Simulation summary

Task: estimate the r²SCAN+rVV10 result for perovskite LaRhO3 (001)/cubic GaAs (110).
Answer: work of separation 1.81 J/m², shortest distance across 1.89 Å and interface dipole -0.528 eV

Q: What does r²SCAN+rVV10 give for orthorhombic MoO3 (100)/rock-salt TmN (100)?
A: The work of separation is 1.11 J/m², the shortest distance across is 2.32 Å and the interface dipole is 3.32 eV.

Q: What does r²SCAN+rVV10 give for cubic PbTe (100)/monoclinic Y2SiO5 (10-1)?
A: The work of separation is 0.770 J/m², the shortest distance across is 2.49 Å and the interface dipole is 0.0398 eV.

Task: estimate the r²SCAN+rVV10 result for Na(110) on ZrO2(101) (tetragonal zirconia structure) (remark: this method failed a lab check: a work of adhesion's change between two substrates).
Answer: work of separation 0.530 J/m², work of adhesion (at most twice the metal's surface energy) 0.526 J/m² and contact angle 0 degrees

Task: estimate the r²SCAN+rVV10 result for bcc Nb (110)/cubic Gd2O3 (110) (remark: this method failed a lab check: work of separation).
Answer: work of separation 1.56 J/m²

Task: estimate the r²SCAN+rVV10 result for anti-bixbyite Mg3P2 (100)/cubic Ge (100).
Answer: work of separation 1.43 J/m², shortest distance across 2.35 Å and interface dipole -0.0168 eV

Q: What does r²SCAN+rVV10 give for bilayer CrPSe3 (remark: this method failed a lab check: work of separation)?
A: The work of separation is 0.308 J/m².

Q: What does r²SCAN+rVV10 give for Rh(001) on HfO2(210) (polar orthorhombic hafnia structure) (remark: this method failed a lab check: a work of adhesion's change between two substrates)?
A: The work of separation is 1.78 J/m², the work of adhesion (at most twice the metal's surface energy) is 1.78 J/m² and the contact angle is 115 degrees.